Computed values

DFT-r2SCAN gives LiPr2(CN2)2F3 in #15 a frequency of the strongest IR mode of 2074 cm-1, an infrared intensity IIR of the strongest IR-active phonon of 6949 km/mol, a sum of IR intensities of 10958 km/mol and a highest polar longitudinal optical phonon frequency of 2197 cm-1.
DFT-r2SCAN gives Ca2ZnMoO6 in #14 (for T = 600 K) a cutoff frequency for 50% of the phonon heat transport of 78 cm-1 and a cutoff frequency for 90% of the phonon heat transport of 275 cm-1.
DFT-HSE06 gives AuInS2 in #72 an ε∞ of 6.06, a refractive index n of 2.46, a birefringence Δn of 0.326, a reflectivity below the band gap of 0.178 and an optical polarizability of 14.3 Å³ per formula unit.
DFT-r2SCAN predicts that Cs2Pb(NO3)2Cl2 in #141 has a frequency of the highest phonon mode of 1500 cm-1, a mean phonon frequency of 382 cm-1, a Debye temperature ΘD based on the mean phonon frequency ⟨ω⟩ of 732 K, a largest gap in the phonon spectrum of 482 cm-1, a vibrational energy at 0 K of 71.0 meV per atom and an isochoric specific heat capacity (298 K) of 0.362 J g⁻¹ K⁻¹.
DFT-r2SCAN predicts that Sr2SiO3Cl2 in #87 has a static dielectric constant κ of 8.6.
r²SCAN + SOC predicts that n-type carriers in BaCu2GeSeS3 in #1 (remark: The undoped crystal's own electrons and holes change the coefficient by 10 μV/K or more up to 10¹⁸ per cm³ at 900 K, and the second set's often at heavier doping and lower temperature too. Those values hang on the gap, and on giving electrons and holes the same relaxation time. r2SCAN usually makes a gap too narrow. HSE06 gives these bands a gap of 1.60 eV) has a peak τ-scaled power factor σS²/τ at 300 K of 2.8 ×10¹⁰ W/(m K² s), a peak τ-scaled power factor σS²/τ at 600 K of 7.5 ×10¹⁰ W/(m K² s) and a peak τ-scaled power factor σS²/τ at 900 K of 13 ×10¹⁰ W/(m K² s).
r²SCAN+rVV10 predicts that Ba2ZnAs2 in #72 (for T = 600 K) has a lattice component of thermal conductivity (κl) of 0.86 W/m·K, an isotopically pure lattice thermal conductivity of 0.86 W/m·K, a κL at 100 nm grain size of 0.73 W/m·K, a thermal diffusivity of the lattice of 0.63 mm²/s, a volumetric specific heat at constant volume of 1.36 MJ/(m³ K) and a heat-capacity-weighted mean anharmonic linewidth relative to frequency (%) of 5.4.
DFT-r2SCAN gives CaInGaO4 in #63 an electron–LO-phonon coupling constant αe of 1.72, a polaron binding energy for electrons of 91 meV, an electron-polaron mass m_pol of 0.41 m₀, a Fröhlich electron-phonon coupling parameter for holes of 5.39, a hole polaron binding energy of 322 meV and a ⟨ħω_LO⟩ of 52 meV.
DFT-r2SCAN predicts that Sr2CaRhO6 in #14 (for T = 300 K) has a third- to second-order force ratio F3/F2 in percent at classical thermal displacements of 17, a 100 × τ_4ph⁻¹/τ_total⁻¹ for heat-carrying modes of 8 and a coherence contribution to lattice thermal conductivity in percent of 15.
r²SCAN and HSE06 gives La3Gd5O12 in #24 a highest polar longitudinal optical phonon frequency of 583 cm-1.
HSE06 + SOC predicts that p-type transport in α-NaFeO2-type potassium bismuth sulfide has an absolute Seebeck coefficient S(T = 600 K) at doping level N = 1e+18 cm⁻³ of 838 uV/K, an absolute Seebeck coefficient S(T = 600 K) at doping level N = 1e+19 cm⁻³ of 640 uV/K, an absolute Seebeck coefficient S(T = 600 K) at doping level N = 1e+20 cm⁻³ of 442 uV/K and an absolute Seebeck coefficient S(T = 600 K) at doping level N = 1e+21 cm⁻³ of 242 uV/K.
DFT-HSE06 gives C12H8AgF6N6P in #2 an ε∞ of 3.04, a refractive index n of 1.74, a birefringence Δn of 0.555, a reflectivity below the band gap of 0.074 and an optical polarizability of 35.3 Å³ per formula unit.
DFT-r2SCAN predicts that Sr2H3I in #164 has an ε∞ of 4.18, an ε_ion of 7.03, a refractive index n of 2.04, a birefringence Δn of 0.039, a reflectivity below the band gap of 0.118 and an optical polarizability of 14.6 Å³ per formula unit.
r²SCAN + SOC gives n-type carriers in palladium phosphide sulfide in #60 (remark: The undoped crystal's own electrons and holes change the coefficient by 10 μV/K or more up to 10¹⁸ per cm³ at 900 K, and the second set's often at heavier doping and lower temperature too. Those values hang on the gap, and on giving electrons and holes the same relaxation time. r2SCAN usually makes a gap too narrow. HSE06 gives these bands a gap of 1.80 eV) an absolute Seebeck coefficient S(T = 900 K) at doping level N = 1e+18 cm⁻³ of -456 uV/K, an absolute Seebeck coefficient S(T = 900 K) at doping level N = 1e+19 cm⁻³ of -516 uV/K, an absolute Seebeck coefficient S(T = 900 K) at doping level N = 1e+20 cm⁻³ of -328 uV/K and an absolute Seebeck coefficient S(T = 900 K) at doping level N = 1e+21 cm⁻³ of -144 uV/K.
DFT-r2SCAN predicts that TiAuAl in F-43m (at 300 K) has a frequency at 50% cumulative lattice thermal conductivity for 100 nm grains of 82 cm-1 and a frequency at 90% cumulative lattice thermal conductivity for 100 nm grains of 246 cm-1.
DFT-r2SCAN gives Sc2Se2S in #12 (for T = 300 K) a lattice thermal conductivity along the a axis of 4.5 W/m·K, a lattice thermal conductivity along [010] of 4.4 W/m·K and a lattice thermal conductivity along the c axis of 3.9 W/m·K.